Computed values

When Gd3AlGe (space group No. 221) is calculated with PET-OMat-S (machine-learned potential) (remark: without LO-TO splitting), the highest optical phonon frequency at Γ is 320 1/cm. When CoPtAl2 (space group P4/mmm) (at 6 GPa) is calculated with TPSS, the total magnetic moment per atom is 0.19 μB per atom. When a sheet of NbW3Se6Te2 is calculated with PBEsol, the ⟨dNN⟩ is 2.564 Å, the thickness between the outermost atoms is 3.621 Å, the unit cell dimension a is 6.702 Å, the b lattice parameter is 11.54 Å and the Nb-site bond length averaged over the 6 nearest neighbours is 2.630 Å. We ran LDA on MgZn2O3 (space group P63mc) and found that its formation energy per atom is -2.01 eV atom⁻¹. When Y4Se3 (space group No. 166) is calculated with PET-OMAD-S (machine-learned potential) (remark: without LO-TO splitting), the highest optical phonon frequency at Γ is 219 1/cm. When CoCu (space group P-6m2) is calculated with PET-OMat-S (machine-learned potential), the formation energy per atom is 0.15 eV atom⁻¹. When B2AsSb (space group R3m) (-1% uniaxial strain along [0001]) is calculated with HSEsol, the calculated E_gap is 1.27 eV. When B2 RuSi is calculated with PBEsol, the Hill-averaged Poisson ratio is 0.311, the aggregate compressional wave velocity VP is 7.110 km s⁻¹, the transverse elastic wave velocity in the polycrystal is 3.723 km s⁻¹ and the Debye temperature from elastic constants is 536.7 K.